Al1 Ge1 P1 (space group P3m1, trigonal), (10-11) face, terminated by Al over P, from the bulk band edges / HSE / electron affinity (EA) 4.51 eV
Cu1 In1 S1 Te1 (space group Cc, monoclinic), (11-1) face, terminated by Cu over Te and, on the other side, terminated by Te over In / r2SCAN+rVV10 / mean E_surf 0.55 J m⁻² / mean tensile surface stress averaged over in-plane directions 0.5 N/m
La3InO6 (space group Cmc21) / r²SCAN / nearest-neighbour In–O distance 2.03 Å / nearest-neighbour La–O distance 2.37 Å
Fe2Co13 (space group P-1), (120) surface, ending in Fe2Co13 over Fe2Co13 / r²SCAN / local magnetic moment of the topmost Co atoms 1.98 Bohr magnetons / local magnetic moment of the topmost Fe atoms 3.12 Bohr magnetons
bixbyite indium(III) oxide, C(i) diffusion, +4 charge state / r²SCAN (remark: this method missed its lab check) / barrier to long-range migration in 3D 1.75 eV
Cu1 Ge1 Tm1 (space group P63/mmc, hexagonal), (10-10) face, terminated by CuGe over 2 Tm / r²SCAN / mean of the two principal surface stresses (tension positive) 2.2 N/m
B3 aluminum arsenide, C(As)-Si(Al) pair / HSE / association energy (EF at the VBM, energy cost of separating the pair) 0.34 eV / association energy (EF at midgap, energy cost of separating the pair) 0.34 eV / association energy (EF at the CBM, energy cost of separating the pair) 0.34 eV / association energy (neutral pair from neutral constituents, energy cost of separating the pair) 2.44 eV
LiCu2Al (space group P4/mmm) / r²SCAN / average volume per atom 12.4 Å³ per atom
Sr3SiO (space group Pnma), Dy on Sr's site, site 4c at 0.01 0.25 0.06, in the growth that favours it most / r2SCAN+rVV10 with HSE06 band edges / energy of formation for net charge +1 with the electron chemical potential at the VBM 0.07 eV / energy of formation for net charge 0 with the electron chemical potential at the VBM 0.77 eV
Co1 Ir4 (space group I4/m, tetragonal), (100) face, terminated by Co over Ir and, on the other side, terminated by Ir over Ir, Ir and Ir / r²SCAN / mean E_surf 3.08 J m⁻² / mean tensile surface stress averaged over in-plane directions 2.6 N/m
Ag2 F7 In1 Mg1 (space group Imma, orthorhombic), In_Mg–Mg_In double antisite, charge: 0 / r²SCAN / total energy change on exchanging the positions of two nearby atoms 0.41 eV
Hg2 Sr1 (space group Imma, orthorhombic), (001) face, terminated by 2 Hg over Sr / r²SCAN / mean of the two principal surface stresses (tension positive) 0.2 N/m
Mg2V2O7 (space group P-1), Eu on Mg's site, site 2i at 0.07 0.29 0.58 / r2SCAN with HSE06 band edges / (+2/+1) charge transition level above the VBM 0.47 eV / (+2/+1) charge transition level below the CBM 3.85 eV / (+1/0) charge transition level above the VBM 2.79 eV / (+1/0) charge transition level below the CBM 1.53 eV
wurtzite zinc(II) oxide, Rh(Zn) defect / DD-RSH-CAM / E_ZPL (electron capture, initial charge +1) 2.18 eV / lattice relaxation energy for electron capture by the +1 charge state 1.32 eV / average phonon energy for electron capture in charge state +1 71 meV / lower-bound Huang-Rhys factor for capture of an electron by the defect with charge +1 18.7 / classical barrier for electron capture by multiphonon emission at a center of charge +1 0.14 eV / emission peak energy for radiative electron capture in charge state +1 0.85 eV
Al1 Cu2 In1 S1 Se3 (space group P1, triclinic), (01-1) face, terminated by Cu over S, from the bulk band edges / r²SCAN / electron affinity (EA) 4.38 eV
bridgmanite (MgSiO3) (space group Pnma), Mg on Si's site / r2SCAN with HSE06 band edges (remark: further charges may be stable) / E_ZPL (electron capture, initial charge -1) 5.94 eV / lattice relaxation energy for electron capture by the -1 charge state 1.66 eV / average phonon energy for electron capture in charge state -1 83 meV / lower-bound Huang-Rhys factor for capture of an electron by the defect with charge -1 20.0 / classical barrier for electron capture by multiphonon emission at a center of charge -1 2.75 eV / emission peak energy for radiative electron capture in charge state -1 4.28 eV
cotunnite-type calcium hydride, (001) face, terminated by H over Ca, from the bulk band edges / r²SCAN / IP 4.85 eV
lanthanum zirconate (space group C2/m, monoclinic), (110) face, terminated by O over O and La, from the bulk band edges / r²SCAN / electron affinity (EA) 2.07 eV
clinopyroxene CaCoSi2O6, (110) face, terminated by O (out of SiO2) over SiO (out of SiO2) and O / r2SCAN+U / surface energy per unit area 1.04 J m⁻²
Au4 V1 (space group I4/m, tetragonal), (110) face, terminated by Au over Au and V / r²SCAN / mean of the two principal surface stresses (tension positive) 1.8 N/m
alpha-cristobalite germania, O(i) defect / HSE (remark: further charges may be stable) / (+2/+1) charge transition level above the VBM 0.74 eV / (+2/+1) charge transition level below the CBM 4.71 eV / (+1/0) charge transition level above the VBM 1.70 eV / (+1/0) charge transition level below the CBM 3.74 eV / (0/−2) charge transition level above the VBM 3.73 eV / (0/−2) charge transition level below the CBM 1.72 eV
Ag1 Ga1 Ge1 Se4 (space group I-4, tetragonal), (110) face, terminated by a half layer of Se over Ge, from the bulk band edges / r2SCAN+rVV10 / IP 5.99 eV
Hf3GeO8 (space group I-42m) / r²SCAN / E_hull 12 meV per atom / cohesion energy 7.11 eV per atom / crystal density 9.43 g/cc / formation energy with SOC -3.298 eV per atom
Ta (space group Im-3m), dilute Ca solute / r²SCAN (remark: it replaces Ta) / enthalpy of dissolution of the solute from its elemental form 3.31 eV / solution enthalpy at the solid solubility limit 3.31 eV / solute-induced volume change 8.5 Å³ per solute atom / strongest solute–vacancy binding energy among neighboring sites 0.99 eV